(10-10)-oriented Ti8Al4CN3 surface in P-3m1, terminated by 2 Al (out of Ti4Al2), with 4 Ti (out of Ti4Al2) and CN3 beneath by r²SCAN -> work function φ 4.00 eV
(107)-oriented Ce3Rh4Si4 surface in Immm, Rh-terminated, with Rh and Si beneath by r²SCAN -> tensile surface stress τ averaged over in-plane directions 0.3 N/m
La3Ir3O11 in Pn-3, copper dissolved at low concentration by r²SCAN (remark: it replaces Ir; with a chemical potential of -0.71 eV for the replaced atom) -> enthalpy of dissolution of the solute from its elemental form 0.39 eV
monoclinic HfO2 in P21/c, Ca on Hf's site next to Sr on Hf's site by HSE06 -> magnetic moment (q = -4) 0 μ_B
PdSe2 in C2/c, (110) surface, ending in half a plane of Pd over Se, from the bulk band edges by r²SCAN -> VBM depth below vacuum 5.19 eV
cubic Y2O3 in Ia-3, Y vacancy by HSE06 (remark: shallow levels aren't counted) -> minimum stable defect charge q -3 e
Ti2NbP in Cmcm, (001) surface, ending in half a plane of Ti over Ti and, on the other side, ending in half a plane of Ti over NbP by r²SCAN -> averaged surface energy E_surf 2.67 J m⁻², average isotropic surface stress (positive = tensile) 1.8 N/m
(112)-oriented Sr2Ni4InSb3 surface in P-4m2, NiSb-terminated, with Sr2Ni2InSb beneath by r²SCAN -> surface energy per unit area 0.83 J m⁻²
wurtzite AlN in P63mc, Ge on Al's site next to a vacancy of N by r²SCAN (remark: a lower state of Ge_Al–v_N(-3) may be missing) -> charge-state transition level (3-/2-) referenced to the VBM 4.17 eV
DyZn2 in Imma, neutral Dy vacancy, Dy-rich conditions by r²SCAN -> defect formation enthalpy ΔHf 3.05 eV
CdCON2H4Cl2 in P-1, N vacancy by HSE06 (remark: further charges may be stable) -> charge-state transition level (0/+) referenced to the VBM 4.43 eV, charge-state transition level (0/+) under the CBM 0.82 eV
(100)-oriented Tl2Au2P2Se6 surface in C2/m, Se-terminated, with Tl beneath by r2SCAN+rVV10 -> tensile surface stress τ averaged over in-plane directions 0.3 N/m
(011)-oriented YCo2RhSi2 surface in Imma, terminated by a half layer of Co, with Y beneath by r²SCAN -> tensile surface stress τ averaged over in-plane directions 1.4 N/m
Zr3O3N2 in Cmcm, N vacancy, growth conditions most conducive to defect formation by r2SCAN with HSE06 band edges -> formation energy (charge +3, Fermi level at VBM) -3.99 eV, formation energy (charge +2, Fermi level at VBM) -2.34 eV, formation energy (charge +1, Fermi level at VBM) -0.15 eV
HfSiO4 in I41/amd, B substitutional on Si adjacent to a Ti substitutional on Hf by HSE06 (remark: the host may rearrange around B_Si–Ti_Hf(+1)) -> charge-state transition level (0/+) referenced to the VBM 0.74 eV, charge-state transition level (0/+) under the CBM 6.50 eV
AgZn2AlSe4 in I-42m, In substitutional on Zn, growth conditions most conducive to defect formation by r2SCAN with HSE06 band edges (remark: further charges may be stable) -> formation energy (charge +1, Fermi level at VBM) -0.94 eV, formation energy (charge -1, Fermi level at VBM) 3.56 eV